Ruthenium substituting for titanium in tetragonal strontium titanate [I4/mcm, no. 140] (charge +2, spin 1, about C1 symmetry, nucleus: Ru with 6 O at 1.86 to 1.97 Å, part of the defect and with the most spin) was studied in HSE06 (remark: transition-metal guests' couplings missed their lab check; some of the distortion may be the host's own; the orbital term is left out, and may be large), where its smallest-magnitude principal value of the ¹⁰¹Ru hyperfine tensor equals 37.2 MHz, its ¹⁰¹Ru HFC principal value A_i (middle in magnitude) equals 83.4 MHz, its ¹⁰¹Ru A-tensor eigenvalue with the largest absolute value equals 83.5 MHz and its core-polarization part of the isotropic ¹⁰¹Ru hyperfine coupling equals 20.3 MHz.
Within PBEsol, Ruddlesden-Popper Sr5Ti4O13 with 2 La_Sr + 2 Na_Sr in a supercell of 2 formula units (lowest arrangement found, stress-free, space group Cc, the ideal Ruddlesden-Popper cell's axes a ≤ b, single domain at 0 K and fixed strain) (remark: the same calculation in r2SCAN+rVV10 missed its lab check; the cell is polar, so this may be a frozen ferroelectric's response; its symmetry isn't settled) is found to have a ΔD/(ε_0 ΔE) along b between E = ±1 MV/cm of 129, a change in b-axis polarization from 0 to 1 MV/cm, for the stiffer sign of the field of 9.99 μC/cm², a charged energy density for a b-axis field of 1 MV/cm with the dielectrically stiffer polarity of 4.45 J/cm³, an induced polarization ΔP at E = 1 MV/cm in the more polarizable sense of b of 12.75 μC/cm² and a volumetric capacitive energy density at 1 MV cm⁻¹ along b, for the field sign giving the larger induced polarization of 5.25 J/cm³.
Within HSE06 on r²SCAN geometries, a Zn atom (bonded to 4 O and 1 H; to 4 O without the defect; 2.19 Å from the defect) at an O vacancy with one H 2.3 Å away (charge -1; as H on metal; the missing O was bonded to 2 Ga and 1 Zn; the metals nearest to the vacant site are Zn at 1.2 Å, Ga at 1.7 Å, Ga at 2.5 Å, Ga at 3.0 Å and Ga at 3.1 Å) in amorphous ternary oxide containing gallium and zinc in a mole ratio of 2 to 1 (remark: such values missed their lab check; a learned potential made the glass; metals trap two of the electrons) is found to have a C_Q(⁶⁷Zn) of -19.8 MHz.
InAs (F-43m) at a substitutional Hf doping level of 5.6×10²⁰ cm⁻³ (In-site dopant fraction x = 3.12%) (without spin-orbit coupling, r2SCAN+rVV10 cell size and shape kept as before doping, periodically spaced neutral dopants) was studied in r2SCAN (remark: not checked against measurements; dopant states pin the Fermi level, so the carrier count is an estimate), where its mean position of the minority-spin Hf d resonance in the conduction band with respect to the valence band top equals 1.69 eV, its bottom of the minority-spin Hf d level in the conduction band above the valence band edge equals 1.59 eV, its minority-spin Hf d CB-resonance top, E − E_VBM equals 1.80 eV, its occupied fraction of the Hf d-derived minority-spin level inside the conduction band equals 0.0 % and its Hf character of the minority-spin Hf d resonance in the conduction band equals 46 %.
Within transition-state theory with Eckart tunneling on PBE0-D3(BJ)//ωB97X-D3(BJ), the gas-phase oxidative addition CuCp + SiH4 → CuH(SiH3)Cp (remark: the same calculation in ωB97M-V missed its lab check on rates; part of the path wasn't followed, so the barrier may be higher; needs a change of spin, so may be far slower; may be far slower at low pressure; a path in another spin may be far faster) is found to have a log10(k_∞/cm³ molecule⁻¹ s⁻¹) at 100 °C on the triplet surface of -33.6, a log10(k_∞/cm³ molecule⁻¹ s⁻¹) at 200 °C on the triplet surface of -28.9, a log10(k_∞/cm³ molecule⁻¹ s⁻¹) at 300 °C on the triplet surface of -25.7 and a log10(k_∞/cm³ molecule⁻¹ s⁻¹) at 400 °C on the triplet surface of -23.5.
As on Si's site next to Zr on Si's site in α-quartz SiO2 [P3221] (charge 0, spin 1/2, about C1 symmetry, nucleus: As with 4 O at 1.72 to 1.86 Å, part of the defect and with the most spin) was studied in r²SCAN on HSE06 geometries (remark: this charge is never the stable one), where its C_Q(⁷⁵As) equals -106 MHz and its N↑ − N↓ in the atom's Voronoi cell equals 0.425 electrons.
Within r2SCAN, nitrogen substituting for oxygen next to lithium substituting for magnesium in cubic magnesium oxide [Fm-3m, no. 225] (most stable configuration of each charge state) (remark: not checked against measurements) is found to have a relaxation volume (charge state -1, electron reservoir at the VBM) of 3.2 Å^3 and a defect relaxation volume in charge state -1 at E_F = E_CBM of -6.6 Å^3.
A Cl atom (bonded to P, and to Rh of the surface) of intact adsorbed PCl3 on Rh(111) (clean surface) (surface coverage 1.01 nm⁻²) was studied in r²SCAN ΔSCF on r²SCAN+rVV10 geometries (remark: its lab check passed, but had no case like this; at best metastable, as a reacted form is lower), where its Cl 2p3/2 core-level binding energy relative to E_F (calibrated against one experimental peak) equals 199.15 eV.
Within r²SCAN+rVV10//rev-vdW-DF2, HCHO adsorbed on Mo(110) precovered with 1.1 PhMe per nm² (1.75 nm² surface supercell) (remark: the same calculation in rev-vdW-DF2 missed its lab check on clean surfaces) is found to have a surface binding energy of the adsorbate, E_b (negative if bound) of -2.69 eV.
Within r2SCAN, the C interstitial near the SiO2/4H-SiC(1-100) interface (5.1 Å into the amorphous SiO2 from interface 2, bonded to 1 O + 1 Si at charge +2, bonded to 1 O + 2 Si at charge -2, Fermi level at the VBM of 4H-SiC, against graphite) (remark: one site in one model; includes a wider rearrangement of the stack; the defect moves or rebonds away from this site; not converged with the cell's size; not checked against measurements) is found to have a formation energy (q = +2) of 2.52 eV.
The etch step *Y + *OH + HF(g) → *Y-F + H2O(g) (HF turning OH into H2O; once the site has reacted with 1 HF) on bare (111)-oriented bixbyite Y2O3 surface (1.94 nm² supercell) was studied in r²SCAN+rVV10 (remark: charges from the smooth valence density), where its q_Bader(reacting O) at the TS equals -1.38 e, its q_Bader(reacting F) at the TS equals -0.82 e and its q_Bader(reacting H) at the TS equals 0.73 e.
NbN [Fm-3m] (under a constant hydrostatic tension of 2 GPa, in tension along [100], other stresses relaxed, stress and strain counted from the hydrostatic state) was studied in PBEsol (remark: in r2SCAN the structure is unstable, or nearly so, even before it's strained), where its true stress in tension at 1% strain equals 6.24 GPa, its true stress in tension at 2.5% strain equals 13.7 GPa, its true stress in tension at 5% strain equals 22.4 GPa, its true stress in tension at 7.5% strain equals 27.2 GPa, its true stress in tension at 10% strain equals 29.8 GPa and its true stress in tension at 12.5% strain equals 30.4 GPa.
Within RPBE, B interstitial at the coincidence-site-lattice interface between IrAl(110) and O-terminated α-SiO2(0001) (quartz) (solute coverage 1 atom per 1.27 nm², 10:6 coincidence cell, 0° rotation, SiO2 strained 1.4% and -0.6%) (remark: the same calculation in r2SCAN missed its lab check; an idealized interface, with no sites tried inside the SiO2; the partner has distorted; the conductor would break within itself first; the fracture surfaces are metastable; the bare oxygen-rich face may have a lower form) is found to have a Rice-Wang embrittlement energy per solute atom, signed negative for embrittlers and positive for cohesion enhancers, solute ending up on the IrAl fracture surface of 0.56 eV.
the reactant complex of the gas-phase abstraction Mo((CH3)3CN)2(N(CH3)2)2 + H → Mo((CH3)3CN)2(CH3NCH2)(N(CH3)2) + H2 (doublet) was studied in r²SCAN-D4//ωB97X-D3(BJ) (remark: not checked against measurements), where its enthalpy relative to the separated reactants at 298 K equals -6.8 kJ mol⁻¹.
a hexagonal wurtzite Al0.67Sc0.33N(0001) slab between the Ti-terminated (111) surfaces of two TiN electrodes shorted together (8 cation planes thick, ordered alloy with zigzag chains of the rarer cation, rock-salt TiN strained to fit the film, abrupt single-domain model, polarized from bottom to top, with one N vacancy in the layer of cation plane 5 from the bottom, one per 55 Å², neutral cell, planes counted from the interface that the polarization points away from) was studied in r²SCAN+rVV10 (remark: not checked against measurements; the electrode is strained by up to 5.6%), where its defect-induced band-edge shift in cation plane 7 (referenced to E_F) equals -0.36 eV and its defect-induced band-edge shift in cation plane 8 (referenced to E_F) equals -0.18 eV.
the gas-phase ligand exchange BBr2CH3 + Al(CH3)3 → BBr(CH3)2 + Al(CH3)2Br was studied in transition-state theory with Eckart tunneling on r²SCAN-D4//ωB97X-D3(BJ) (remark: not checked against measurements; overstated, as the saddle lies below the reactants), where its log10(k_∞/cm³ molecule⁻¹ s⁻¹) at 100 °C equals -14.4, its log10(k_∞/cm³ molecule⁻¹ s⁻¹) at 200 °C equals -14.6, its log10(k_∞/cm³ molecule⁻¹ s⁻¹) at 300 °C equals -14.6 and its log10(k_∞/cm³ molecule⁻¹ s⁻¹) at 400 °C equals -14.6.